First-principles data

| Crystal | Case | Method | Remark | Result |
|---|---|---|---|---|
| gaseous InMe2(NSi2H6) | name: (disilylamido)dimethylindium | ωB97X-D3(BJ) | - | zero-point energy 3.500 eV |
| gaseous BCl2(StBu)⁺ | doublet, cation of: (tert-butanethiolato)dichloroborane | ωB97X-D3(BJ) | - | zero-point energy 3.548 eV |
| gaseous CuCp(CNMe)⁺ | doublet, cation of: (cyclopentadienyl)(methyl isocyanide)copper | ωB97X-D3(BJ) | - | zero-point energy 3.505 eV |
| gaseous PbI4⁺ | doublet, cation of: lead tetraiodide | ωB97X-D3(BJ) | - | zero-point energy 0.063 eV; harmonic frequency of the softest vibrational mode 35 1/cm; harmonic wavenumber of the highest-frequency mode 235 1/cm |
| gaseous BMe(OH)⁻ | singlet, anion of: hydroxo(methyl)boron | ωB97X-D3(BJ) | - | zero-point energy 1.416 eV; harmonic frequency of the softest vibrational mode 86 1/cm; harmonic wavenumber of the highest-frequency mode 3955 1/cm |
| gaseous furan⁺ | doublet, cation of: furan | ωB97X-D3(BJ) | - | zero-point energy 1.899 eV |
| gaseous RhCp(CO)⁻ | doublet, anion of: carbonyl(cyclopentadienyl)rhodium | ωB97X-D3(BJ) | - | zero-point energy 2.447 eV |
| gaseous W(CF3)F5⁻ | doublet, anion of: pentafluoro(trifluoromethyl)tungsten | ωB97X-D3(BJ) | - | zero-point energy 0.649 eV |
| gaseous BaMe2 | name: dimethylbarium | ωB97X-D3(BJ) | - | zero-point energy 1.735 eV |
| gaseous GaCp⁺ | doublet, cation of: (cyclopentadienyl)gallium | ωB97X-D3(BJ) | - | zero-point energy 2.188 eV |
| gaseous SiF2ClI⁺ | doublet, cation of: chlorodifluoroiodosilane | ωB97X-D3(BJ) | - | zero-point energy 0.247 eV; harmonic frequency of the softest vibrational mode 81 1/cm; harmonic wavenumber of the highest-frequency mode 1071 1/cm |
| gaseous ZrOI2⁻ | doublet, anion of: diiodooxozirconium | ωB97X-D3(BJ) | - | zero-point energy 0.099 eV |
| gaseous Ge(NHMe)(NEtMe)⁺ | doublet, cation of: (ethylmethylamido)(methylamido)germanium | ωB97X-D3(BJ) | - | zero-point energy 4.468 eV |
| gaseous InFI2⁺ | doublet, cation of: fluorodiiodoindium | ωB97X-D3(BJ) | - | zero-point energy 0.083 eV |
| gaseous Hf(OMe)3⁻ | singlet, anion of: trimethoxohafnium | ωB97X-D3(BJ) | - | zero-point energy 3.315 eV |
| gaseous ZnMe(OAc)⁻ | doublet, anion of: (acetato)(methyl)zinc | ωB97X-D3(BJ) | the ion is at best metastable | zero-point energy 2.301 eV |